Calculated properties

In experiments on Ba2BiInS5 (Cmc21), the density is 5.118 g/cm³ (single crystal, 293 K, X-ray density, single-crystal X-ray diffraction). Within r2SCAN+rVV10, Ba2BiInS5 (Cmc21) is found to have a calculated density of 5.14 g/cm^3, an E_hull (compound itself excluded from the hull) of -21 meV/atom and an energy of cohesion of 4.28 eV/atom. Ca2O6PbZr (R-3) was studied in r²SCAN, where its calculated density equals 5.61 g/cm^3, its E_hull (compound itself excluded from the hull) equals 12 meV/atom and its energy of cohesion equals 5.74 eV/atom. Within r²SCAN, In2S2Se (I41/amd) is found to have a net spin moment of 0.00 μ_B/atom. I3InMg (Cmcm) was studied in r²SCAN, where its net spin moment equals 0.00 μ_B/atom. BiTi2 (I4/mmm) (spin polarization neglected) was studied in r2SCAN+rVV10, where its formation enthalpy equals -0.22 eV/atom. Within r²SCAN, CoGa2 (P4/mmm) is found to have a lowest plasma frequency ω_p along any direction of 4.83 eV, a maximum directional plasma frequency ω_p,max of 6.37 eV, an a-axis plasma frequency of 6.37 eV, a plasma frequency along the b axis of 6.37 eV, an ω_p,c of 4.83 eV and an rms Fermi velocity of 6.10 10⁵ m/s. Within HSE06, as a correction to r2SCAN+rVV10, the Bi3Na2O13ReSr(0001) surface (P-3) is found to have a HSE06 ionization potential of 9.70 eV and a hybrid-functional (HSE06) electron affinity at the most stable facet of 7.01 eV. Within r²SCAN, Ac2Mo3O12 (C2/c) is found to have a calculated density of 5.60 g/cm^3, an E_hull (compound itself excluded from the hull) of -106 meV/atom and an energy of cohesion of 6.17 eV/atom.